Calculated properties

CsCl-type HfRu, -3% biaxial strain in the (110) plane by MACE-MPA-0 (machine-learned potential) -> lowest optical phonon at the zone centre (negative if imaginary) 141.8 cm⁻¹
CsCl-type RuSi (space group Pm-3m), +1.5% biaxial strain in the (110) plane by PBEsol -> lowest optical phonon at the zone centre (negative if imaginary) 192.8 cm⁻¹
TaMnPtAl (space group F-43m, #216) by SevenNet-0 (machine-learned potential) -> lowest optical phonon at the zone centre (negative if imaginary) 111.3 cm⁻¹
Mg2InVO6 (space group Cc, #9) by PET-OMAD-S (machine-learned potential) -> lowest optical phonon at the zone centre (negative if imaginary) 76.55 cm⁻¹